vanadium niobium molybdenum carbide V2NbMoC3 (R3m); HSE06; volume: 11 A^3/atom
intermetallic NiAgAl2 (Fm-3m); r²SCAN; volume: 14 A^3/atom
ZnMg3Si2O8 (Cm); r2SCAN+D4; volume: 9 A^3/atom
Cu2Sc2Ba3O5S2 (I4/mmm), uniaxial strain ε = -2.25% along [001]; MACE-MPA-0 (machine-learned potential); volume: 17 A^3/atom